DFT results

crystal & space group & case & theory & remark & result \\
\hline
HfNb₂N₃ & C2/m, no. 12 & lattice fixed to that of TaNb₂N₃ & DFT (PBEsol) & - & theoretical E_g 0.00 eV \\
MoSTe & R3m, no. 160 & -0.8% (0001) biaxial strain & optB88-vdW & without LO-TO splitting & highest-frequency Γ mode without LO–TO splitting 398 cm⁻¹ \\